[HSE06 on r2SCAN geometries] Ge (germanium) (space group Fd-3m), Sn_Ge at the perfect screw dislocation, Burgers vector 1/2⟨110⟩, line along ⟨110⟩, core structure: glide set, reconstructed with a double period, one defect per 16.1 Å of line (remark: the same calculation in r2SCAN missed its lab check in Si; an electronic state is unsure): Eb to the dislocation (q = 0, Eb > 0 attractive) = 0.21 eV
[r2SCAN on PBEsol geometries] Ir (iridium) (space group Fm-3m), V solute substituting for Ir at the edge dislocation with Burgers vector 1/2⟨110⟩, slip vector 1/2⟨110⟩ on (111), line sense along ⟨112⟩, one defect per 9.4 Å of dislocation length (remark: this method missed its lab check in other metals): defect–dislocation binding energy, positive for attraction = 0.28 eV
[PBEsol] Mo (space group Im-3m), Y on Mo's site at the ⟨100⟩ edge dislocation, Burgers vector ⟨100⟩, line along ⟨011⟩, glide plane (011), one defect per 8.9 Å of line (remark: the same calculation in r2SCAN missed its lab check in other metals): defect–dislocation binding energy, positive for attraction = 2.49 eV
[r2SCAN] Si (silicon) (space group Fd-3m), gallium replacing silicon at the Frank partial dislocation bordering an inserted extra plane, Burgers vector 1/3⟨111⟩, line along ⟨110⟩, fault plane (111), core structure: 5/7 ring, with every atom fourfold, one defect per 15.4 Å of line (remark: this method missed its lab check): segregation energy to the dislocation with EF at VBM + 0.16 eV, sign chosen so that positive means attraction = 0.63 eV, segregation energy to the dislocation with EF at VBM + 0.42 eV, sign chosen so that positive means attraction = 0.48 eV
[PBEsol] Ta (tantalum) (space group Im-3m), substitutional Bi on the Ta site at the 1/2⟨111⟩ screw dislocation, b = 1/2⟨111⟩, line direction ⟨111⟩, defect spacing of 8.5 Å along the line (remark: the same calculation in r2SCAN missed its lab check): defect–dislocation binding energy, positive for attraction = 0.10 eV
[dielectric-dependent r2SCAN hybrid on r2SCAN geometries] GaAs (gallium arsenide) (space group F-43m), As-core 30° Shockley partial with As on the Ga site,, Burgers vector 1/6⟨112⟩, line along ⟨110⟩, glide plane (111), core structure: glide set, with its core atoms paired along the line, one defect per 16.0 Å of line (remark: the same calculation in r2SCAN missed its lab check in Si): defect–dislocation binding energy at midgap EF, q = 0 at the core and q = +1 in the bulk, positive for attraction = 0.86 eV
[RPBE on PBEsol geometries] W (tungsten) (space group Im-3m), substitutional Si on the W site at the 1/2⟨111⟩ screw dislocation, b = 1/2⟨111⟩, line direction ⟨111⟩, defect spacing of 8.2 Å along the line (remark: the same calculation in r2SCAN missed its lab check): defect–dislocation binding energy, positive for attraction = 0.81 eV
[r2SCAN on PBEsol geometries] Rh (space group Fm-3m), Sb on Rh's site at the 1/2⟨110⟩ 60° dislocation, Burgers vector 1/2⟨110⟩, line along ⟨110⟩, glide plane (111), one defect per 8.0 Å of line (remark: this method missed its lab check in other metals): defect–dislocation binding energy, positive for attraction = 0.58 eV
[PBEsol] Al (space group Fm-3m), Sn on Al's site at the 1/2⟨110⟩ 60° dislocation, Burgers vector 1/2⟨110⟩, line along ⟨110⟩, glide plane (111), one defect per 8.5 Å of line (remark: the same calculation in r2SCAN missed its lab check): defect–dislocation binding energy, positive for attraction = 0.41 eV
[HSE06 on r2SCAN geometries] GaN (gallium nitride) (space group P63mc), Li_i at the ⟨c⟩ screw threading dislocation core, Burgers vector b = [0001], ξ ∥ [0001], most stable core structure found, defect spacing of 10.4 Å along the dislocation line (remark: the same calculation in r2SCAN missed its lab check in Si): Eb to the dislocation (q = +1, Eb > 0 attractive) = 1.02 eV
[r2SCAN] SiC (silicon carbide) (space group P63mc), C-site B at the C-core 90° partial (Shockley type, basal plane), 4H polytype, Burgers vector 1/3⟨1-100⟩, line along ⟨11-20⟩, glide plane (0001), core structure: glide set, with the double-period reconstruction, one defect per 12.3 Å of line (remark: this method missed its lab check in Si): Eb to the dislocation (q = -1, Eb > 0 attractive) = 1.29 eV, Eb to the dislocation (q = +1, Eb > 0 attractive) = 2.60 eV, Eb to the dislocation (q = 0, Eb > 0 attractive) = 1.96 eV
[r2SCAN on PBEsol geometries] Cu (copper) (space group Fm-3m), S_Cu at the 1/2⟨110⟩ edge dislocation, slip vector 1/2⟨110⟩ on (111), line sense along ⟨112⟩, one defect per 8.7 Å of dislocation length (remark: this method missed its lab check): defect–dislocation binding energy, positive for attraction = 0.27 eV